Ag6Sn5 (space group C2/c), 119Sn Mössbauer spectrum by r2SCAN => average Mössbauer isomer shift (IS) referenced to CaSnO3 or SnO2 2.46 mm/s